Calculated properties

## NaLiNb2O6 (space group R3)
HSE06 results
remark: doubtful: it includes the strain energy of another functional's geometry
E_mix (ref. LiNbO3 and NaNbO3, both R-3): 9.432 meV/atom